First-principles data

[r²SCAN] amorphous InGaZnO4 of low density (5.53 g/cm³), In atom (bonded to 6 O; 3.94 Å from the defect) at an O vacancy (charge 0; the missing O was bonded to 4 In; nearest metals In at 2.0 Å, In at 2.1 Å, In at 2.5 Å, In at 2.5 Å and Ga at 3.5 Å) (remark: not checked against measurements; a learned potential made the glass; with the core hole its sign may differ): In 1s BE shift (initial state only) vs. mean In BE of the defect-free film = 0.23 eV, In 1s binding energy shift without final-state effects, relative to the same atom in the absence of the defect = 0.04 eV
[r²SCAN] amorphous In-Ga-Zn oxide (In:Ga:Zn = 3:1:2), In atom (bonded to 4 O; to 5 O without the defect; 3.61 Å from the defect) at interstitial H (charge -1; as a hydroxyl; nearest metals Zn at 2.5 Å, Ga at 2.9 Å, In at 2.9 Å, Ga at 2.9 Å and In at 3.0 Å) (remark: not checked against measurements; a learned potential made the glass; it may ionize in a larger cell; metals trap two of the electrons, and in HSE06 such forms are almost never as stable as charge +1; without the cell's charged background, about 0.2 eV higher per unit of positive charge; with the core hole its sign may differ): In 1s BE shift (initial state only) vs. mean In BE of the defect-free film = 0.01 eV, In 1s binding energy shift without final-state effects, relative to the same atom in the absence of the defect = 0.08 eV
[r²SCAN] In₂O₃ with an amorphous structure, In atom (bonded to 6 O; 3.40 Å from the defect) at an O vacancy holding two H (charge 0; as two H on metals; the missing O was bonded to 4 In; nearest metals In at 1.8 Å, In at 2.4 Å, In at 2.5 Å, In at 3.1 Å and In at 3.7 Å) (remark: not checked against measurements; a learned potential made the glass; with the core hole its sign may differ): In 1s BE shift (initial state only) vs. mean In BE of the defect-free film = -0.64 eV, In 1s binding energy shift without final-state effects, relative to the same atom in the absence of the defect = -0.04 eV
[r²SCAN] amorphous InGaZnO_x (In/Ga/Zn molar ratio 1/3/2), In atom (bonded to 5 O; to 6 O without the defect; 3.96 Å from the defect) at an O vacancy (charge +2; the missing O was bonded to 1 In and 3 Ga; nearest metals Ga at 2.2 Å, In at 2.3 Å, Ga at 2.5 Å, Ga at 2.6 Å and Ga at 3.0 Å) (remark: not checked against measurements; a learned potential made the glass; without the cell's charged background, about 0.2 eV higher per unit of positive charge; with the core hole its sign may differ): In 1s BE shift (initial state only) vs. mean In BE of the defect-free film = 0.45 eV, In 1s binding energy shift without final-state effects, relative to the same atom in the absence of the defect = 0.26 eV
[r²SCAN] amorphous In-Ga-Zn oxide (In:Ga:Zn = 2:1:1), In atom (bonded to 6 O; 3.98 Å from the defect) at an O vacancy holding one H (charge -1; as H on metal; the missing O was bonded to 2 Ga and 1 Zn; nearest metals Ga at 1.7 Å, Ga at 1.9 Å, Zn at 2.4 Å, Ga at 2.6 Å and Ga at 3.7 Å) (remark: not checked against measurements; a learned potential made the glass; the structure isn't a minimum in HSE06; metals trap two of the electrons, and in HSE06 such forms are almost never as stable as charge +1; without the cell's charged background, about 0.2 eV higher per unit of positive charge; with the core hole its sign may differ): In 1s BE shift (initial state only) vs. mean In BE of the defect-free film = -0.19 eV, In 1s binding energy shift without final-state effects, relative to the same atom in the absence of the defect = 0.09 eV
[r²SCAN] amorphous InGaZnO_x (In/Ga/Zn molar ratio 2/3/1), In atom (with a share of the trapped electrons; neighbours O at 2.13, 2.21, 2.22 and 2.42 Å; nearest metal Ga at 2.69 Å; 2.03 Å from the defect) at an O vacancy (charge 0; the missing O was bonded to 1 In, 1 Ga and 1 Zn; nearest metals Ga at 1.4 Å, Zn at 2.0 Å, In at 2.0 Å, In at 3.3 Å and Zn at 3.4 Å) (remark: not checked against measurements; a learned potential made the glass; with the core hole its sign may differ): In 1s BE shift (initial state only) vs. mean In BE of the defect-free film = 0.20 eV, In 1s binding energy shift without final-state effects, relative to the same atom in the absence of the defect = -0.03 eV
[r²SCAN] amorphous InGaZnO_x (In/Ga/Zn molar ratio 4/1/1), In atom (bonded to 6 O; 3.36 Å from the defect) at interstitial H (charge -1; as H on metal; nearest metals Zn at 1.8 Å, In at 1.8 Å, In at 2.8 Å, Ga at 2.9 Å and In at 3.0 Å) (remark: not checked against measurements; a learned potential made the glass; usually not the lowest form at this charge; without the cell's charged background, about 0.2 eV higher per unit of positive charge; with the core hole its sign may differ): In 1s BE shift (initial state only) vs. mean In BE of the defect-free film = -0.22 eV, In 1s binding energy shift without final-state effects, relative to the same atom in the absence of the defect = -0.10 eV
[r²SCAN] amorphous InGaZnO_x (In/Ga/Zn molar ratio 5/1/3), In atom (bonded to 5 O; to 6 O without the defect; 3.33 Å from the defect) at an O vacancy holding two H (charge +2; as one H on metal and a hydroxyl; the missing O was bonded to 3 In and 1 Ga; nearest metals Ga at 1.8 Å, In at 2.3 Å, In at 2.3 Å, In at 2.3 Å and In at 3.5 Å) (remark: not checked against measurements; a learned potential made the glass; without the cell's charged background, about 0.2 eV higher per unit of positive charge; with the core hole its sign may differ): In 1s BE shift (initial state only) vs. mean In BE of the defect-free film = 0.34 eV, In 1s binding energy shift without final-state effects, relative to the same atom in the absence of the defect = 0.27 eV
[r²SCAN] amorphous InGaZnO_x (In/Ga/Zn molar ratio 3/1/1), In atom (with a share of the trapped electrons; neighbours O at 2.19, 2.19, 2.20 and 2.37 Å; nearest metal In at 2.85 Å; 2.05 Å from the defect) at an O vacancy (charge 0; the missing O was bonded to 4 In; nearest metals In at 1.9 Å, In at 2.0 Å, In at 2.6 Å, In at 2.6 Å and In at 3.6 Å) (remark: not checked against measurements; a learned potential made the glass; with the core hole its sign may differ): In 1s BE shift (initial state only) vs. mean In BE of the defect-free film = 0.48 eV, In 1s binding energy shift without final-state effects, relative to the same atom in the absence of the defect = 0.35 eV
[r²SCAN] amorphous In-Ga oxide (In:Ga = 1:1), In atom (bonded to 6 O; 3.15 Å from the defect) at an O vacancy (charge +2; the missing O was bonded to 3 In; nearest metals In at 1.9 Å, In at 2.3 Å, In at 2.4 Å, In at 3.1 Å and Ga at 3.2 Å) (remark: not checked against measurements; a learned potential made the glass; without the cell's charged background, about 0.2 eV higher per unit of positive charge; with the core hole its sign may differ): In 1s BE shift (initial state only) vs. mean In BE of the defect-free film = -0.06 eV, In 1s binding energy shift without final-state effects, relative to the same atom in the absence of the defect = -0.01 eV
[r²SCAN] amorphous In-Ga-Zn oxide (In:Ga:Zn = 2:1:3), In atom (bonded to 6 O; 3.34 Å from the defect) at an O vacancy (charge +2; the missing O was bonded to 2 In and 1 Zn; nearest metals Zn at 2.1 Å, In at 2.2 Å, In at 2.3 Å, In at 3.3 Å and Zn at 3.5 Å) (remark: not checked against measurements; a learned potential made the glass; without the cell's charged background, about 0.2 eV higher per unit of positive charge; with the core hole its sign may differ): In 1s BE shift (initial state only) vs. mean In BE of the defect-free film = 0.04 eV, In 1s binding energy shift without final-state effects, relative to the same atom in the absence of the defect = 0.02 eV
[r²SCAN] amorphous InGaZnO_x (In/Ga/Zn molar ratio 4/2/3), In atom (bonded to 5 O; to 6 O without the defect; 2.52 Å from the defect) at an O vacancy (charge +2; the missing O was bonded to 2 In, 1 Ga and 1 Zn; nearest metals Ga at 2.1 Å, In at 2.4 Å, In at 2.5 Å, Zn at 2.7 Å and In at 3.0 Å) (remark: not checked against measurements; a learned potential made the glass; without the cell's charged background, about 0.2 eV higher per unit of positive charge; with the core hole its sign may differ): In 1s BE shift (initial state only) vs. mean In BE of the defect-free film = 0.22 eV, In 1s binding energy shift without final-state effects, relative to the same atom in the absence of the defect = 0.12 eV
[r²SCAN] non-crystalline In-Ga oxide of metal composition In:Ga = 1:2, In atom (neighbours O at 2.08, 2.14, 2.20, 2.30 and 2.57 Å; H at 1.77 Å; nearest metal Ga at 3.05 Å; 1.77 Å from the defect) at an O vacancy holding one H (charge -1; as H on metal; the missing O was bonded to 4 In; nearest metals In at 2.0 Å, In at 2.1 Å, In at 2.2 Å, In at 2.8 Å and Ga at 3.3 Å) (remark: not checked against measurements; a learned potential made the glass; metals trap two of the electrons, and in HSE06 such forms are almost never as stable as charge +1; without the cell's charged background, about 0.2 eV higher per unit of positive charge; with the core hole its sign may differ): In 1s BE shift (initial state only) vs. mean In BE of the defect-free film = -0.14 eV, In 1s binding energy shift without final-state effects, relative to the same atom in the absence of the defect = -0.45 eV
[r²SCAN] amorphous In-Ga-Zn oxide (In:Ga:Zn = 10:1:1), In atom (bonded to 6 O; 3.47 Å from the defect) at an O vacancy holding one H (charge -1; as H on metal; the missing O was bonded to 3 In and 1 Zn; nearest metals In at 1.7 Å, In at 2.0 Å, In at 2.3 Å, In at 3.5 Å and In at 3.9 Å) (remark: not checked against measurements; a learned potential made the glass; it may ionize in a larger cell; metals trap two of the electrons, and in HSE06 such forms are almost never as stable as charge +1; without the cell's charged background, about 0.2 eV higher per unit of positive charge; with the core hole its sign may differ): In 1s BE shift (initial state only) vs. mean In BE of the defect-free film = -0.05 eV, In 1s binding energy shift without final-state effects, relative to the same atom in the absence of the defect = -0.04 eV
[r²SCAN] amorphous In-Ga-Zn oxide (In:Ga:Zn = 1:1:2), In atom (neighbours O at 2.14, 2.16, 2.17, 2.23, 2.28 and 2.31 Å; nearest metal Zn at 2.79 Å; 3.24 Å from the defect) at interstitial H (charge +1; as a hydroxyl; nearest metals Zn at 2.3 Å, Ga at 2.4 Å, Ga at 2.7 Å, Zn at 2.9 Å and Zn at 3.1 Å) (remark: not checked against measurements; a learned potential made the glass; includes a lasting rearrangement of the glass; without the cell's charged background, about 0.2 eV higher per unit of positive charge; with the core hole its sign may differ): In 1s BE shift (initial state only) vs. mean In BE of the defect-free film = 0.01 eV, In 1s binding energy shift without final-state effects, relative to the same atom in the absence of the defect = 0.40 eV
[r²SCAN] non-crystalline In-Zn oxide of metal composition In:Zn = 2:1, In atom (bonded to 6 O; 3.19 Å from the defect) at interstitial H (charge +1; as a hydroxyl; nearest metals Zn at 2.7 Å, In at 2.7 Å, In at 2.9 Å, Zn at 3.0 Å and In at 3.2 Å) (remark: not checked against measurements; a learned potential made the glass; without the cell's charged background, about 0.2 eV higher per unit of positive charge; with the core hole its sign may differ): In 1s BE shift (initial state only) vs. mean In BE of the defect-free film = -0.01 eV, In 1s binding energy shift without final-state effects, relative to the same atom in the absence of the defect = -0.12 eV